Q: What does HSE give for Ga-site Zn paired with Ga-site Zn in zinc-blende GaP (#216) (charge -1, spin 1/2, about C2v symmetry, nucleus: Zn with 4 P at 2.35 to 2.39 Å, part of the defect, 2.39 Å from the atom with the most spin, mean of 2 alike) (remark: probably depends on the cell's size; the isotropic part lacks core polarization)?
A: The ⁶⁷Zn principal hyperfine coupling constant (smallest in magnitude) is -8.56 MHz, the ⁶⁷Zn principal hyperfine coupling constant (intermediate in magnitude) is -18.1 MHz and the largest-magnitude principal value of the ⁶⁷Zn hyperfine tensor is -21.1 MHz.

Q: What does HSE give for Zn-site Ag paired with O-site N in wurtzite ZnO (charge +3, spin 1/2, about Cs symmetry, nucleus: Zn with 3 O at 1.89 to 1.93 Å, 2.82 Å from the atom with the most spin, mean of 2 alike) (remark: the isotropic part lacks core polarization)?
A: The ⁶⁷Zn principal hyperfine coupling constant (smallest in magnitude) is 1.48 MHz, the ⁶⁷Zn principal hyperfine coupling constant (intermediate in magnitude) is 2.20 MHz and the largest-magnitude principal value of the ⁶⁷Zn hyperfine tensor is 5.07 MHz.